| Crystal | Space group | System | Functional | Remark | Conduction-band effective mass [mₑ] | measured |
|---|---|---|---|---|---|---|
| orthorhombic Zn3SSe2 | Cmc2_1 | -3% biaxial strain in the (100) plane | r2SCAN | - | 0.15 | - |
| trigonal CdZn3S3Se | P3m1 | - | PBEsol | - | 0.14 | - |
| trigonal GeSiP2 | P3m1 | at 0.5 GPa | GLLB-SC | doubtful | 0.38 | - |
| Mg2CdCaS4 | Cm | - | PBE | - | 0.25 | - |
| tetragonal Ga2Al3As5 | I-4m2 | - | revPBE+D3(BJ) | - | 0.12 | - |
| InAlO3 | - | atomically thin sheet | PBEsol | - | 0.48 | - |
| monoclinic WMoS2Se2 | Pm | -1.5% biaxial strain in the (001) plane, other dimensions held | GFN1-xTB (tight binding) | - | 0.70 | - |
| trigonal Ga3P2As | P3m1 | +5.4% shear strain between [1-100] and [0001] | PW91 | - | 0.18 | - |
| hexagonal BiAlO3 | P6_3/mmc | on the lattice of LuAlO3 | PBE | - | 0.27 | - |
| rhombohedral Sc3GaO6 | R3 | at 10 GPa | LDA | - | 0.88 | - |
| rhombohedral CaAl2TiO6 | R32 | - | PBE | doubtful | 1.63 | - |
| rhombohedral BaAl2SnO6 | R32 | at 7.5 GPa | PBEsol | - | 0.20 | - |
| 3R-moly disulfide | R3m | - | PBE+D3(BJ) | - | 0.62 | MoS2 (P63/mmc): electron mass 0.85 m_e (approximate, electron-doped surface layer, density of order 1e13 cm-2, ARPES) |
| trigonal GaB3N2P2 | P3m1 | - | r2SCAN+rVV10 | - | 0.35 | - |
| 1T-hafnium(IV) sulfide | P-3m1 | +1.5% biaxial strain in the (0001) plane | PBE | - | 0.63 | - |
| fluorite cadmium difluoride | Fm-3m | -4.5% uniaxial strain along [110] | vdW-DF-C09 | - | 0.36 | unstrained CdF2 (Fm-3m): electron mass 0.4 m_e |
| rhombohedral Ag2TaNbO6 | R3 | - | PBE | - | 0.85 | - |
| β-tetrabromogermane | - | at 1 GPa | revTPSS | doubtful | 0.82 | - |
| rutile hafnium(IV) oxide | - | - | PBE | - | 0.75 | - |
| Sc2InAlN4 | I-4m2 | - | PBEsol | - | 0.45 | - |
| perovskite lanthanum lutetium oxide | - | -0.8% biaxial strain in the (010) plane | PBEsol | - | 1.91 | - |
| rhombohedral CdZn4S5 | R3m | - | PBEsol | - | 0.16 | - |
| Tl2Al2SSe3 | P3m1 | - | PBE+D3(BJ) | - | 0.10 | - |
| monoclinic InAlSb2 | Cm | +2% uniaxial strain along [001], other dimensions held | PBEsol | - | 0.03 | - |
| Mg2Pb3Se5 | I4/mmm | +0.8% uniaxial strain along [100] | PBE | - | 0.21 | - |
| CuPt-ordered InAlP2 | - | - | PW91 | - | 0.32 | - |
| orthorhombic CdZnTe2 | Pmm2 | +0.5% biaxial strain in the (001) plane | PBE | - | 0.06 | - |
| zinc-blende aluminum monophosphide | F-43m | +2.4% uniaxial strain along [110] | PBE | doubtful: the result may have an error that comes from the set-up or the analysis | 0.35 | - |
| InCr3O4Cl4 | - | atomically thin sheet, -1.5% biaxial strain in its plane | PBEsol | - | 1.08 | - |
| MgSnS2 | P4/nmm | at 4 GPa | rVV10 | - | 0.37 | - |
| orthorhombic ZrP2S6 | Fdd2 | - | PBE | - | 1.65 | - |
| cubic KRbCd2F6 | Fm-3m | - | PBEsol | - | 0.43 | - |